## In2AsSb (space group #156)
r2SCAN meta-GGA results
remark: doubtful: it includes the strain energy of another functional's geometry
formation energy per atom: -0.29 eV/atom

## NbPtTe4 (space group P2/m)
DFT-LDA results
remark: doubtful: it includes the strain energy of another functional's geometry
formation energy per atom: -0.27 eV/atom